Simulation summary

We ran detailed balance with unit sticking on rev-vdW-DF2 on NHNH_ads on nickel (111) (remark: this method missed its lab check on binding energies) and found that its log10 of the desorption rate constant in s⁻¹ (200 °C) is -2.6, its log10 of the desorption rate constant in s⁻¹ (300 °C) is 0.8 and its log10 of the desorption rate constant in s⁻¹ (400 °C) is 3.2.

When Ir(EtCp)(CO)2 adsorbed on Ir(111) is calculated with detailed balance with unit sticking on RPBE//rev-vdW-DF2 (remark: the same calculation in rev-vdW-DF2 missed its lab check on binding energies), the log10 of the desorption rate constant in s⁻¹ (200 °C) is 7.8, the log10 of the desorption rate constant in s⁻¹ (300 °C) is 9.8 and the log10 of the desorption rate constant in s⁻¹ (400 °C) is 11.2.

We ran detailed balance with unit sticking on rev-vdW-DF2 on atomic F adsorbed on Cu(111) (remark: this method missed its lab check on binding energies) and found that its log10 of the desorption rate constant in s⁻¹ (200 °C) is -28.4, its log10 of the desorption rate constant in s⁻¹ (300 °C) is -20.9 and its log10 of the desorption rate constant in s⁻¹ (400 °C) is -15.7.

When Al(CH3)F2_ads on molybdenum (110) is calculated with detailed balance with unit sticking on RPBE//rev-vdW-DF2 (remark: the same calculation in rev-vdW-DF2 missed its lab check on binding energies; some starts fell apart, so it may be short-lived), the log10 of the desorption rate constant in s⁻¹ (200 °C) is 6.2, the log10 of the desorption rate constant in s⁻¹ (300 °C) is 8.1 and the log10 of the desorption rate constant in s⁻¹ (400 °C) is 9.3.

When BH2F_ads on rhodium (111) is calculated with detailed balance with unit sticking on rev-vdW-DF2 (remark: this method missed its lab check on binding energies; some starts fell apart, so it may be short-lived), the log10 of the desorption rate constant in s⁻¹ (200 °C) is 12.9, the log10 of the desorption rate constant in s⁻¹ (300 °C) is 12.8 and the log10 of the desorption rate constant in s⁻¹ (400 °C) is 12.8.

When atomic Cl adsorbed on Si-terminated hexagonal MoSi2(10-11) is calculated with detailed balance with unit sticking on r2SCAN+rVV10//rev-vdW-DF2 (remark: the same calculation in rev-vdW-DF2 missed its lab check on binding energies), the log10 of the desorption rate constant in s⁻¹ (200 °C) is -24.7, the log10 of the desorption rate constant in s⁻¹ (300 °C) is -17.9 and the log10 of the desorption rate constant in s⁻¹ (400 °C) is -13.1.

We ran detailed balance with unit sticking on rev-vdW-DF2 on Al(MeCp)I2 adsorbed on Al/Sc-terminated Al3Sc(111) (remark: this method missed its lab check on binding energies) and found that its log10 of the desorption rate constant in s⁻¹ (200 °C) is -8.4, its log10 of the desorption rate constant in s⁻¹ (300 °C) is -3.9 and its log10 of the desorption rate constant in s⁻¹ (400 °C) is -0.8.

We ran detailed balance with unit sticking on r2SCAN+rVV10//rev-vdW-DF2 on AlH(CH3)2 on Al-terminated θ-CuAl2(001) (remark: the same calculation in rev-vdW-DF2 missed its lab check on binding energies) and found that its log10 of the desorption rate constant in s⁻¹ (200 °C) is -0.4, its log10 of the desorption rate constant in s⁻¹ (300 °C) is 2.6 and its log10 of the desorption rate constant in s⁻¹ (400 °C) is 4.7.

We ran detailed balance with unit sticking on RPBE//rev-vdW-DF2 on CH2NCCH_ads on ruthenium (10-11) (remark: the same calculation in rev-vdW-DF2 missed its lab check on binding energies) and found that its log10 of the desorption rate constant in s⁻¹ (200 °C) is -14.7, its log10 of the desorption rate constant in s⁻¹ (300 °C) is -8.8 and its log10 of the desorption rate constant in s⁻¹ (400 °C) is -4.7.

We ran detailed balance with unit sticking on optB88-vdW//rev-vdW-DF2 on SiF2I2 surface species on a Mo3Si(110) slab with silicon termination (remark: the same calculation in rev-vdW-DF2 missed its lab check on binding energies; some starts fell apart, so it may be short-lived) and found that its log10 of the desorption rate constant in s⁻¹ (200 °C) is -0.8, its log10 of the desorption rate constant in s⁻¹ (300 °C) is 2.2 and its log10 of the desorption rate constant in s⁻¹ (400 °C) is 4.3.

When HCHO surface species on an Al3Ti(110) slab with aluminum termination is calculated with detailed balance with unit sticking on optB88-vdW//rev-vdW-DF2 (remark: the same calculation in rev-vdW-DF2 missed its lab check on binding energies), the log10 of the desorption rate constant in s⁻¹ (200 °C) is 0.1, the log10 of the desorption rate constant in s⁻¹ (300 °C) is 3.1 and the log10 of the desorption rate constant in s⁻¹ (400 °C) is 5.1.

When SiH3I adsorbed on the Si-terminated HfSi(210) surface (b < c < a) is calculated with detailed balance with unit sticking on optB88-vdW//rev-vdW-DF2 (remark: the same calculation in rev-vdW-DF2 missed its lab check on binding energies; some starts fell apart, so it may be short-lived), the log10 of the desorption rate constant in s⁻¹ (200 °C) is -2.9, the log10 of the desorption rate constant in s⁻¹ (300 °C) is 0.5 and the log10 of the desorption rate constant in s⁻¹ (400 °C) is 2.9.